{"compound": "Ru(0001)-(2×2) with 0.25 ML of O in hcp sites", "system": "S atom (in CH3O3S; bonded to 3 O and C) of reacted MeSO3H (split into CH3O3S (on Ru) and H (on O)), 0.99 nm⁻² coverage", "method": "RPBE ΔSCF on r2SCAN+rVV10 geometries", "remark": "its lab check passed, but had no case like this; other products may be lower", "EB(S 2p3/2) (EF = 0, calibrated to one experimental line) [eV]": 168.23}
{"compound": "a-Si:H with 10 at.% H (H12Si108 model)", "system": "reaction Si-Si + NH3 → Si-NH2 + H-Si of one molecule with one Si-Si bond, at one 2.49 Å bond picked for a low transition state, with the attacked Si bonded to 4 Si, and the leaving Si to 4 Si at angles of 82°, 111° and 132° to the bond, with the molecule beside it, before it reacts", "method": "r2SCAN+rVV10", "remark": "a learned potential made the glass", "distance of the leaving Si from the Si under attack [Å]": 2.51, "internuclear distance r between the attacked silicon and the nitrogen of the attacking molecule [Å]": 3.48, "r(N_mol···H_transferred) [Å]": 1.02, "distance between the leaving Si and the transferred H [Å]": 3.96}
{"compound": "gaseous RhOCl", "system": "name: chlorooxorhodium", "method": "ωB97X-D3(BJ)", "internuclear separation R(Rh–O) [Å]": 1.649, "internuclear separation R(Rh–Cl) [Å]": 2.216, "∠Cl–Rh–O [deg]": 132}
{"compound": "amorphous InZnO_x (In/Zn = 1/1)", "system": "O atom (of those within 4 Å) whose 1s level changes most at an O vacancy (charge +2)", "method": "HSE06 on r2SCAN geometries", "remark": "such values missed their lab check; a learned potential made the glass; some sites aren't minima in HSE06; some sites include a lasting rearrangement of the glass", "site-averaged magnitude of C_Q for ¹⁷O (16 sites) [MHz]": 3.15, "smallest absolute ¹⁷O quadrupole coupling constant C_Q among 16 sites [MHz]": 1.48, "maximum magnitude of the ¹⁷O quadrupolar coupling constant C_Q over 16 sites [MHz]": 6.73, "SD (1σ) of abs(C_Q) for ¹⁷O over 16 sites [MHz]": 1.35, "average absolute ¹⁷O quadrupole coupling constant C_Q for the 6 sites where O is bonded to 2 In and 2 Zn [MHz]": 2.72, "average absolute ¹⁷O quadrupole coupling constant C_Q for the 4 sites where O is bonded to 3 In and 1 Zn [MHz]": 2.26}
{"compound": "an extra Na atom in porous organosilicate glass (SiCOH) with two methyl groups to three Si", "system": "charge 0, mean over cells' lowest sites", "method": "r²SCAN", "remark": "not checked against measurements; the glass is a bond-switching model", "solution energy referenced to bulk Na [eV]": 0.79, "solution energy referenced to the isolated Na atom [eV]": -0.29}
{"compound": "a-Al2O3 film with TaN(001) top and bottom electrodes and 4.8 × 10¹⁴ extra O atoms/cm²", "system": "heterointerface 2", "method": "HSE06", "remark": "one small model of the interface; this method failed its lab check on electron barriers", "metal/oxide valence band offset, EF − EV(oxide) [eV]": 3.34}
{"compound": "bare Mo(110)", "system": "reaction [C4H9S]* + Mo(cht)(CO)3 → [C4H9S]Mo(cht)(CO)2* + CO (Mo(cht)(CO)3 = tricarbonyl(cycloheptatriene)molybdenum) at a full inhibitor layer of butanethiol (bound by BuSH → C4H9S* + ½ H2; 5.9 per nm²), less one molecule per cell,, 1.54 nm² cell", "method": "rev-vdW-DF2//r2SCAN+rVV10", "remark": "not checked against measurements; a structure isn't fully relaxed; from a constrained structure, not a true saddle", "ETS relative to the separated reactants [eV]": 4.35, "reaction barrier from the adsorbed state [eV]": 4.97}
{"compound": "polar o-phase (Pca21) ZrO2 (011) film with 8 layers of metal ions and vacuum on both sides", "system": "polar axis ∥ c, biaxial strain ε = +3%, 1 × (OH⁻ on the +P face, H⁺ on the −P face) added per 40 Å² surface cell", "method": "r2SCAN+rVV10", "remark": "not checked against measurements; includes the effect of the field from its faces' net charge", "excess energy per surface area (mean of both faces, relative to the equally strained crystal and free H2O at 0 K) [J/m²]": 1.355, "energy relative to the bulk monoclinic (P21/c) phase without strain and free H2O at 0 K [meV per cation]": 520.7}
{"compound": "(0001) surface of β-Si3N4 bearing 6.0 NH2 and 6.0 NH per square nanometer", "system": "loss peak (mostly the N-H stretch of hydrogen-bonded NH2 bonded to two Si; the lower in wavenumber of 2 such) in the infrared difference spectrum (after less before, reacting groups only, field normal to the surface, 20 cm-1 line width) of the step N-MoCl4* + NH3 → N-MoCl3(NH2)* + HCl (earlier: MoCl5 binds at N-H and loses Cl as HCl; one surface proton had also moved), slab model with a cell area of 1.5 nm²", "method": "r2SCAN+rVV10", "remark": "not checked against measurements; the product may have lower forms", "per-cell reduction in infrared intensity IIR, from peak height as a single-line equivalent [km/mol]": 15}
{"compound": "MoSi2-type Au2Al", "space_group": "I4/mmm, No. 139", "system": "structure optimized with r2SCAN", "method": "PBEsol", "remark": "the lattice has imaginary phonons at 295 K in one or more functionals", "ρλ along the a axis at constant λ [×10⁻¹⁶ Ω m²]": 10.0, "product of bulk resistivity and electron mean free path for current along c, with constant mean free path [×10⁻¹⁶ Ω m²]": 14.1, "resistivity times electron mean free path (same λ for all states, from the directional mean of the conductivity) [×10⁻¹⁶ Ω m²]": 11.1}
{"compound": "diamond cubic Si", "system": "interstitial Ti (Ti_i), charge-state-specific ground-state geometry", "method": "r²SCAN", "remark": "one charge would lose its carrier to a band", "(2+/1+) double donor level above the valence band [eV]": -0.11, "pressure coefficient of the (+2/+1) transition level relative to the valence band maximum [meV/GPa]": -11, "pressure coefficient of the depth of the (+2/+1) charge transition level below the conduction band edge [meV/GPa]": -7, "experiment": "Si (Fd-3m): defect level above the valence band = 0.29 eV (for Ti, double donor, interstitial Ti, trap H180, apparent activation energy, DLTS)"}
{"compound": "hydrogenated amorphous silicon carbide (SiC:H) with 42% H (modelled as Si40C44H60)", "system": "one triplet O2 molecule, at one cell's lowest site, centred 2.45 Å from the nearest atom of the undisturbed glass, closest contact O to H 2.41 Å, at rest", "method": "r2SCAN+rVV10", "remark": "the glass is a bond-switching model; the search can miss sites where the gas takes an electron or reacts", "highest harmonic frequency from the guest-only partial Hessian [cm-1]": 1600, "rigid-host harmonic frequency ω of guest mode 2 (in descending order of frequency) [cm-1]": 120, "harmonic wavenumber ν̃ of the 3rd highest guest mode in a rigid glass matrix [cm-1]": 110, "harmonic wavenumber ν̃ of the 4th highest guest mode in a rigid glass matrix [cm-1]": 80, "harmonic wavenumber ν̃ of the 5th highest guest mode in a rigid glass matrix [cm-1]": 60, "harmonic wavenumber ν̃ of the 6th highest guest mode in a rigid glass matrix [cm-1]": 40}
{"compound": "low quartz (SiO2)", "system": "interstitial F adjacent to an As-on-Si substitution (F_i–As_Si), charge +1, spin 1/2, about C1 symmetry, nucleus: O with 1 As at 1.68 Å and 1 Si at 1.68 Å, 2.38 Å from the atom with the most spin", "method": "r2SCAN on HSE06 geometries", "CQ(¹⁷O) [MHz]": -9.10, "atomic spin population (Voronoi partitioning) [electrons]": 0.046}
{"compound": "a-InGaZnO4 obtained at a quenching rate of 270 K ps⁻¹", "system": "O atom (bonded to 3 In; 3.78 Å from the defect) at an O vacancy (charge +2; the missing O was bonded to 2 In and 1 Ga; nearest metals In at 2.6 Å, In at 2.6 Å, Zn at 2.8 Å, In at 2.9 Å and Ga at 3.1 Å)", "method": "r²SCAN", "remark": "not checked against measurements; a learned potential made the glass; without the cell's charged background, about 0.2 eV higher per unit of positive charge; with the core hole its sign may differ", "initial-state O 1s core-level binding energy shift relative to the O average in the defect-free film [eV]": -0.31, "O 1s binding energy shift in the initial-state approximation, relative to the same atom without the defect [eV]": 0.16}
{"compound": "amorphous In-Zn oxide (In:Zn = 1:3)", "system": "Zn atom (bonded to 4 O at 1.97 to 2.07 Å), defect-free, quenched sample 4", "method": "LAK on r2SCAN geometries", "remark": "such values missed their lab check; a learned potential made the glass", "⁶⁷Zn C_Q [MHz]": 13.4}
{"compound": "electron-impact ion-pair formation from gas-phase IrI2 giving IrI⁺ and I⁻", "method": "CCSD(T)//ωB97X-D3(BJ)", "remark": "not checked against measurements", "0 K thermochemical threshold energy [eV]": 8.31}
{"compound": "gas-phase reaction Al(acac)(CH3)2 → Al(CH3)2 + acac", "system": "acac: acetylacetonate", "method": "a collision-limit estimate on CCSD(T)//PBE0-D3(BJ) with Lindemann falloff", "remark": "not checked against measurements", "lg(k_upper / s⁻¹) at 300 °C, 100 Pa of N2": -31.5}
{"compound": "amorphous In-Ga-Zn oxide (In:Ga:Zn = 1:1:2)", "system": "O atom (bonded to 2 In and 1 Zn; 3.21 Å from the defect) at an O vacancy holding one H (charge -1; as H on metal; the missing O was bonded to 1 In, 1 Ga and 2 Zn; nearest metals In at 1.7 Å, In at 2.1 Å, Zn at 2.2 Å, Ga at 2.7 Å and Zn at 3.2 Å)", "method": "r²SCAN", "remark": "not checked against measurements; a learned potential made the glass; metals trap two of the electrons, and in HSE06 such forms are almost never as stable as charge +1; includes a lasting rearrangement of the glass; without the cell's charged background, about 0.2 eV higher per unit of positive charge; with the core hole its sign may differ", "initial-state O 1s core-level binding energy shift relative to the O average in the defect-free film [eV]": -0.18, "O 1s binding energy shift in the initial-state approximation, relative to the same atom without the defect [eV]": -0.17}
{"compound": "bare Rh(111) slab", "system": "N atom (in C4H12N2Si; bonded to 2 C and Si) of reacted SiH2(NMe2)2 (split into C4H12N2Si (on Rh) and 2 × H (on Rh)), 1.01 nm⁻² coverage", "method": "r2SCAN ΔSCF on r2SCAN+rVV10 geometries", "remark": "not checked against measurements; other products may be lower", "core-level N 1s binding-energy shift (relative to N bonded to 2 C and Si in gaseous SiH2(NMe2)2, after adding the adsorbate-free surface's work function) [eV]": -0.48, "initial-state part of the N 1s shift (relative to N bonded to 2 C and Si in gaseous SiH2(NMe2)2, after adding the adsorbate-free surface's work function) [eV]": 1.81, "final-state (screening) part of the N 1s shift (relative to N bonded to 2 C and Si in gaseous SiH2(NMe2)2, after adding the adsorbate-free surface's work function) [eV]": -2.29}
{"compound": "stepped Cu(100) with a single Cu adatom and a close-packed step having Si at every second edge position", "method": "PBEsol", "remark": "the same calculation in r2SCAN+rVV10 missed its lab check on metal adatoms; the added element's arrangement is assumed", "adsorption energy at the step foot, relative to the free atom (negative = bound) [eV]": -3.747}
{"compound": "BN", "space_group": "F-43m, No. 216", "system": "slip by 1/2[1-10] on (111), shuffle plane, n-type with a carrier density of 2×10²⁰ cm⁻³", "method": "HSE06 on r2SCAN geometries", "remark": "not checked against measurements", "unstable stacking energy, atoms relaxed laterally as well as along the fault normal [mJ/m²]": 7139}
{"compound": "Ga2O3 in the amorphous state", "system": "O atom (bonded to 3 Ga; 3.75 Å from the defect) at an O vacancy holding two H (charge 0; as two H on metals; the missing O was bonded to 3 Ga; nearest metals Ga at 1.6 Å, Ga at 1.8 Å, Ga at 2.7 Å, Ga at 2.8 Å and Ga at 3.4 Å)", "method": "r²SCAN", "remark": "such values missed their lab check; a learned potential made the glass", "oxygen-17 quadrupolar coupling C_Q [MHz]": 5.97, "EFG asymmetry parameter η": 0.46}
{"compound": "khatyrkite (CuAl2)", "system": "Cd-on-Al substitution (CdAl)", "method": "r²SCAN", "remark": "not checked against measurements", "minimum principal component of the elastic dipole tensor (positive = expansive) [eV]": 2.9, "P2, elastic dipole tensor eigenvalue with P1 ≤ P2 ≤ P3 (positive for expansion) [eV]": 4.1, "largest principal value of the elastic dipole tensor (positive for lattice expansion) [eV]": 5.5}
{"compound": "the reaction RuCl* → Ru* + Cl* on Al-terminated RuAl(100)", "method": "rev-vdW-DF2", "remark": "this method puts whole depositions too far uphill", "ΔE of reaction with adsorbates at infinite separation [eV]": 0.06}